DFT results

r²SCAN+rVV10 predicts that trigonal MgS2O6F2 (magnesium fluorosulfate) in P-3, #147 has an elastic shear modulus of 19 GPa and a tensile modulus of 44 GPa.

r²SCAN+rVV10 gives hexagonal NaBaSb in P-62m, #189 an elastic shear modulus of 21 GPa and a tensile modulus of 50 GPa.

r2SCAN meta-GGA gives rhombohedral Tl3CdNi4O14 in R-3m, #166 an elastic shear modulus of 85 GPa and a tensile modulus of 223 GPa.

r2SCAN meta-GGA gives SrCeBiAuO6 in P2/m an elastic shear modulus of 36 GPa and a tensile modulus of 97 GPa.